Computed values

crystal & symmetry & method & total magnetic moment per atom [Bohr magnetons per atom] \\
\hline
cesium gallium titanium oxide (CsGaTiO4) & No. 33 & DFT-r2SCAN & 0.00 \\